HfCaNa2H8 (I-4) by DFT (r2SCAN) => volume 11.8 Å³ per atom
TiNaF5 (P21/c) by r2SCAN+rVV10 => shear modulus 15.9 GPa, Young's modulus 40.6 GPa